Computed values

When interstitial H near the interface of amorphous HfO2 on amorphous InGaZn4O7 (1.1 Å into the amorphous InGaZn4O7 from interface 1, bonded to 1 O at charge +1, bonded to 1 Hf + 1 Zn at charge -1) is calculated with r2SCAN meta-GGA (remark: one site in one model; one charge is only metastable; the same calculation in HSE06 missed its lab check), the transition level above valence band of amorphous InGaZn4O7 (+1/-1) is 2.35 eV. When an O vacancy with added 2 H near the interface of amorphous Al2O3 on amorphous InGaZn4O7 (6.4 Å into the amorphous InGaZn4O7 from interface 1) is calculated with HSE06 hybrid DFT (remark: one site in one model; a metastable level; the passivant doesn't stay bonded at the defect; a nearby site is lower; a lower state of another sort isn't counted; includes a wider rearrangement of the stack; this method missed its lab check), the transition level above valence band of amorphous InGaZn4O7 (+3/+2) is 1.22 eV.